LiH<sub>4</sub>WNS<sub>4</sub> in I-4, No. 82 / r2SCAN+D3(BJ) / energy of formation -0.67 eV/atom
Mn<sub>2</sub>Fe<sub>3</sub> in Fmmm, No. 69 / r2SCAN / energy of formation 0.21 eV/atom